Simulation summary

With LAK on r2SCAN geometries, we obtain for an H atom (neighbours Zn at 1.76 Å (which has 4 O), Zn at 1.78 Å (4 O), In at 2.34 Å (5 O); nearest O at 2.77 and 2.77 Å) at an O vacancy holding one H (charge +1; as H on metal; the missing O was bonded to 1 In and 3 Zn; nearest metals Zn at 1.8 Å, Zn at 2.0 Å, In at 2.4 Å, Zn at 2.5 Å and Zn at 3.0 Å) in non-crystalline In-Zn oxide of metal composition In:Zn = 1:3 (remark: such values missed their lab check, which had only other elements; a learned potential made the glass) a ²H quadrupole coupling constant C_Q of -0.030 MHz and a quadrupolar asymmetry parameter ηQ of 0.78.
Calculations on an H atom (neighbours In at 1.83 Å (which has 5 O), In at 2.08 Å (5 O), In at 2.37 Å (6 O); nearest O at 2.42 and 2.46 Å) at interstitial H (charge -1; as H on metal; nearest metals In at 1.8 Å, In at 2.1 Å, In at 2.4 Å, Zn at 3.0 Å and Zn at 3.1 Å) in non-crystalline In-Zn oxide of metal composition In:Zn = 2:1 with r²SCAN (remark: such values missed their lab check, which had only other elements; a learned potential made the glass; usually not the lowest form at this charge) yield a ²H quadrupole coupling constant C_Q of 0.039 MHz and a quadrupolar asymmetry parameter ηQ of 0.46.
With HSE06 on r2SCAN geometries, we obtain for an H atom (neighbours Zn at 1.71 Å (which has 3 O), Zn at 1.73 Å (3 O), Zn at 2.08 Å (4 O); nearest O at 2.72 and 2.88 Å) at an O vacancy holding one H (charge -1; as H on metal; the missing O was bonded to 4 Zn; nearest metals Zn at 1.8 Å, Zn at 1.9 Å, Zn at 2.1 Å, Zn at 2.1 Å and Ga at 3.5 Å) in amorphous In-Ga-Zn oxide (In:Ga:Zn = 5:1:6) (remark: such values missed their lab check, which had only other elements; a learned potential made the glass; it may ionize in a larger cell; metals trap two of the electrons, and in HSE06 such forms are almost never as stable as charge +1; the sign means little, as η is near 1) a ²H quadrupole coupling constant C_Q of -0.043 MHz and a quadrupolar asymmetry parameter ηQ of 0.94.
Calculations on an H atom (of a hydroxyl; nearest O at 1.022 and 1.50 Å; its O has Ga at 2.00 Å (which has 5 O), In at 2.14 Å (6 O)) at interstitial H (charge -1; as a hydroxyl; nearest metals In at 2.3 Å, Ga at 2.5 Å, Ga at 2.6 Å, Ga at 2.7 Å and Zn at 3.0 Å) in amorphous In-Ga-Zn oxide (In:Ga:Zn = 2:3:1) with LAK on r2SCAN geometries (remark: such values missed their lab check, which had only other elements; a learned potential made the glass; metals trap two of the electrons, and in HSE06 such forms are almost never as stable as charge +1; includes a lasting rearrangement of the glass) yield a ²H quadrupole coupling constant C_Q of 0.138 MHz and a quadrupolar asymmetry parameter ηQ of 0.14.